{"formula": "α-cristobalite SiO2(101) surface with 4.9 single silanol groups per nm²", "case": "gain peak (mostly the O-H stretch of weakly hydrogen-bonded OH bonded to Si) in the infrared difference spectrum (after less before, reacting groups only, field normal to the surface, 20 cm-1 line width) of the step O-H* + SiH2I2 → O-SiH2I* + HI, 1.6 nm² surface cell", "xc": "r2SCAN+rVV10", "remark": "such values missed their lab check in r2SCAN+rVV10; the product may have lower forms", "harmonic wavenumber [cm-1]": 3693}